Computed values

CSiO4 in I41md, -2.4% uniaxial strain along [110]; PBEsol+D3; harmonic mean of the directional hole effective masses: 1.775 m_e
In2GaAlO6 in R3; DFT-PBEsol (remark: doubtful); harmonic mean of the directional hole effective masses: 1.875 m_e
Cu2InAlO4 in C2/m, uniaxially strained by -0.5% along [100]; DFT-PBE (remark: doubtful); harmonic mean of the directional hole effective masses: 3.012 m_e
NaLuS2 in R-3m; DFT-r2SCAN; harmonic mean of the directional hole effective masses: 0.520 m_e
ZrTi3O8 in P2, +1.6% strain along the [001] axis, no transverse cell relaxation; GFN1-xTB (tight binding); harmonic mean of the directional hole effective masses: 1.431 m_e; E_strain: 2.000 meV per atom; σ (uniaxial, tension positive): 4.017 GPa
defect chalcopyrite HgGa2Se4, -3% (110) biaxial strain, out-of-plane dimension fixed; GLLB-SC; harmonic mean of the directional hole effective masses: 0.277 m_e
BaSrHfSnO6 in P42/m; DFT-PBE (remark: doubtful); harmonic mean of the directional hole effective masses: 2.081 m_e
SnSiO4 in P21, biaxially strained by +1% in the (010) plane; DFT-PBEsol (remark: doubtful); harmonic mean of the directional hole effective masses: 4.629 m_e
YAl3O6 in R3, uniaxially strained by +2.4% along [0001]; GLLB-SC (remark: doubtful); harmonic mean of the directional hole effective masses: 2.294 m_e
Cu2PbO2 in C2/c; DFT-PBE (remark: doubtful); harmonic mean of the directional hole effective masses: 1.469 m_e
Hf3GeO8 in Cmmm; DFT-PBEsol (remark: doubtful); harmonic mean of the directional hole effective masses: 0.869 m_e
clinopyroxene MgGeO3 in C2/c, +3.6% strain along the [001] axis, no transverse cell relaxation; DFT-PBEsol; harmonic mean of the directional hole effective masses: 2.086 m_e; E_strain: 9.712 meV per atom; σ (uniaxial, tension positive): 8.210 GPa
wurtzite CdS; DFT-r2SCAN; harmonic mean of the directional hole effective masses: 0.423 m_e [measured: hole mass 0.8 m_e (wurtzite)]
Sr2GaNbO6 in P4/mmm; DFT-PBE; harmonic mean of the directional hole effective masses: 1.287 m_e
CsYHgSe3 in Cmcm, +2% (001) biaxial strain, out-of-plane dimension fixed; DFT-r2SCAN; harmonic mean of the directional hole effective masses: 0.509 m_e; E_strain: 4.288 meV per atom; mean biaxial stress (tension positive): 1.077 GPa
AsNbO4 in Cmmm; DFT (LDA) (remark: doubtful: the gap is so narrow that the bands may be inverted); harmonic mean of the directional hole effective masses: 1.498 m_e